Calculated properties

At the r2SCAN+rVV10 level, RbAcSiSe4 (space group P21) shows a density of 5.07 g/cm³ and a cohesive energy of 4.43 eV/atom.

According to GGA-PBE, intermetallic Nb₆InSn (space group Pm3̄) has a density of 8.71 g/cm³, a cohesive energy of 6.00 eV/atom and a states at Fermi level of 1.86 per eV per atom.

At the r²SCAN level, the cobalt osmium silicide Co₃Os₂Si (space group P6₃/mmc) shows a density of 13.97 g/cm³, an energy above competing phases of 155 meV/atom, a cohesive energy of 5.85 eV/atom and a states at Fermi level of 0.82 per eV per atom.

According to r²SCAN, intermetallic LaFeNi₈Ga₄ (space group I4/mcm) has a density of 8.37 g/cm³, an energy above competing phases of -8 meV/atom, a cohesive energy of 4.47 eV/atom and a states at Fermi level of 0.63 per eV per atom.